Calculated properties

Within PET-MAD-S 1.6 (machine-learned potential), InAlPSb (space group No. 115) (remark: without LO-TO splitting) is found to have a highest Γ-point phonon frequency of 380 cm-1.

YBiCu2Te4 (space group P2/m) was studied in MACE-MPA-0+D3(BJ) (machine-learned potential) (remark: without LO-TO splitting), where its highest Γ-point phonon frequency equals 167 cm-1.

C$_{10}$H$_6$Tl$_2$F$_4$N$_4$ (space group No. 12) (under 2 GPa) was studied in HSE06+D3(BJ) (remark: without LO-TO splitting), where its highest Γ-point phonon frequency equals 3323 cm-1.

Within PET-OMat-S (machine-learned potential), NbMoCN (space group No. 156) (remark: without LO-TO splitting) is found to have a highest Γ-point phonon frequency of 674 cm-1.